SrRu$_{3}$Sn$_{6}$ in Cmcm; r2SCAN; atomic volume: 23.4 Å³/atom
orthorhombic Cl6 K2 Rb1 Rh1 in Pmmn, no. 59; r2SCAN+rVV10; atomic volume: 30.9 Å³/atom
CaRhGa in P4/nmm; r2SCAN; atomic volume: 21.0 Å³/atom
Ag$_{4}$Mo$_{5}$O$_{17}$ in P$\bar{1}$; r2SCAN; atomic volume: 13.8 Å³/atom
HfFeAl$_{3}$ in Pnma; r2SCAN; atomic volume: 16.1 Å³/atom
SrLa$_{3}$V$_{4}$O$_{16}$ in P$\bar{4}$m2; r2SCAN; atomic volume: 15.3 Å³/atom
YPd$_{2}$F$_{8}$ in C2/m; r2SCAN; atomic volume: 14.5 Å³/atom
Mn3Sn3Te2O16 in Cm; r2SCAN+U; atomic volume: 12.8 Å³/atom
NaHgInCl$_{6}$ in P$\bar{3}$1c; r2SCAN+rVV10; atomic volume: 25.4 Å³/atom
Ag$_{2}$MnFe$_{2}$(PO$_{4}$)$_{3}$ in C2/c; r2SCAN+U; atomic volume: 11.4 Å³/atom
Eu$_{2}$Ni$_{2}$Si in Immm; r2SCAN; atomic volume: 19.4 Å³/atom
CaZnSb2 in Pnma; r2SCAN+rVV10; atomic volume: 25.4 Å³/atom